| formula | functional | mean lattice thermal conductivity with one isotope of each element at 600 K by the Boltzmann equation in r2SCAN [W/(m K)] | share of the heat-carrying phonons' scattering that is by four-phonon collisions at 600 K by the Boltzmann equation in r2SCAN [%] |
|---|---|---|---|
| geikielite (MgTiO3) | r²SCAN | 5.91 | 9 |